Simulation summary

Experiment gives ZrPbF6 (Cmme) a density of 5.9 g/cm³. r²SCAN predicts that ZrPbF6 (space group Cmme, orthorhombic) has a D_calc of 6.06 g/cm³, a formation energy with respect to competing phases of -11 meV per atom and a cohesive energy of 5.23 eV per atom.
r²SCAN gives K6Na4Ba2O7 (space group P-3m1) a D_calc of 3.27 g/cm³, a formation energy with respect to competing phases of 36 meV per atom and a cohesive energy of 3.28 eV per atom.
r²SCAN gives cubic CsSrCl3 (space group Pm-3m) a D_calc of 2.98 g/cm³, a formation energy with respect to competing phases of 14 meV per atom and a cohesive energy of 3.89 eV per atom.
r²SCAN predicts that SrLa3ZnGa5 (space group Amm2) has a D_calc of 5.83 g/cm³, a cohesive energy of 3.57 eV per atom and an electronic density of states at the Fermi level N(EF) of 0.557 per eV per atom.
GGA-PBEsol gives InZnNi4Tm2 (space group Pmm2, orthorhombic) a D_calc of 9.81 g/cm³ and an electronic density of states at the Fermi level N(EF) of 0.63 per eV per atom.
r²SCAN predicts that Zr2P3Te (space group P4mm, tetragonal) has a D_calc of 5.76 g/cm³, a cohesive energy of 4.95 eV per atom and an electronic density of states at the Fermi level N(EF) of 0.227 per eV per atom.
r²SCAN gives GaBeCuCl6 (space group Cc, monoclinic) a D_calc of 1.96 g/cm³, a formation energy with respect to competing phases of 34 meV per atom and a cohesive energy of 3.29 eV per atom.
r²SCAN predicts that Y2Pr2O4S3 (space group Amm2, orthorhombic) has a D_calc of 5.14 g/cm³ and a formation energy with respect to competing phases of 24 meV per atom.
GGA-PBE gives Zn2CuTe3 (space group Cmc21, orthorhombic) a D_calc of 5.68 g/cm³, a formation energy with respect to competing phases of 46 meV per atom, a cohesive energy of 2.45 eV per atom and an electronic density of states at the Fermi level N(EF) of 0.46 per eV per atom.
r²SCAN predicts that BaSi4O9 (space group P-6c2) has a D_calc of 3.80 g/cm³, a formation energy with respect to competing phases of 9 meV per atom and a cohesive energy of 6.41 eV per atom.
r2SCAN+rVV10 gives BiLaCl6 (space group P-6, hexagonal) a D_calc of 4.54 g/cm³, a formation energy with respect to competing phases of 9 meV per atom and a cohesive energy of 3.87 eV per atom.
r²SCAN gives Al2Co2ZnO7 (space group R3m, rhombohedral) a D_calc of 5.20 g/cm³ and a cohesive energy of 5.29 eV per atom.
r²SCAN predicts that NiP (space group Cmc21, orthorhombic) has a D_calc of 6.08 g/cm³, a formation energy with respect to competing phases of 45 meV per atom, a cohesive energy of 4.46 eV per atom and an electronic density of states at the Fermi level N(EF) of 0.37 per eV per atom.
In experiments on Cu3SbS4 (I-42m), the density is 4.66 g/cm³ (famatinite, calculated from X-ray cell). r2SCAN+rVV10 predicts that famatinite (Cu3SbS4) has a D_calc of 4.78 g/cm³, a formation energy with respect to competing phases of 17 meV per atom and a cohesive energy of 3.75 eV per atom.
r²SCAN predicts that CaCs2F4 (space group I4/mmm, tetragonal) has a D_calc of 4.23 g/cm³, a formation energy with respect to competing phases of -2 meV per atom and a cohesive energy of 4.49 eV per atom.
r²SCAN predicts that B33 NiHf has a D_calc of 12.32 g/cm³, a formation energy with respect to competing phases of -76 meV per atom, a cohesive energy of 6.01 eV per atom and an electronic density of states at the Fermi level N(EF) of 0.56 per eV per atom.
r²SCAN predicts that YNbSi (space group I4/mmm) has a D_calc of 5.61 g/cm³, a formation energy with respect to competing phases of 39 meV per atom, a cohesive energy of 5.75 eV per atom and an electronic density of states at the Fermi level N(EF) of 0.63 per eV per atom.
r²SCAN gives SnSc2C (space group P63/mmc, hexagonal) a D_calc of 5.02 g/cm³, a formation energy with respect to competing phases of -38 meV per atom, a cohesive energy of 5.52 eV per atom and an electronic density of states at the Fermi level N(EF) of 0.41 per eV per atom.
r2SCAN+rVV10 gives Zr2TeO6 (space group C2/c) a D_calc of 5.92 g/cm³ and a cohesive energy of 6.21 eV per atom.
r²SCAN gives MoSi2-type CuHf2 a D_calc of 12.56 g/cm³, a formation energy with respect to competing phases of -41 meV per atom, a cohesive energy of 5.69 eV per atom and an electronic density of states at the Fermi level N(EF) of 0.47 per eV per atom.
r²SCAN predicts that FeCoAs (space group P-62m) has a D_calc of 8.43 g/cm³, a formation energy with respect to competing phases of 201 meV per atom, a cohesive energy of 4.12 eV per atom and an electronic density of states at the Fermi level N(EF) of 0.28 per eV per atom.
r²SCAN gives Ir2LaSiAs (space group P4/nmm, tetragonal) a D_calc of 11.46 g/cm³, a formation energy with respect to competing phases of 69 meV per atom, a cohesive energy of 6.16 eV per atom and an electronic density of states at the Fermi level N(EF) of 0.32 per eV per atom.
r2SCAN+rVV10 gives Ca7SrO8 (space group Fm-3m, cubic) a D_calc of 3.66 g/cm³, a formation energy with respect to competing phases of 19 meV per atom and a cohesive energy of 5.75 eV per atom.
r²SCAN predicts that Cu4Pr3Ge4 (space group Immm, orthorhombic) has a D_calc of 7.63 g/cm³, a formation energy with respect to competing phases of 30 meV per atom and an electronic density of states at the Fermi level N(EF) of 0.23 per eV per atom.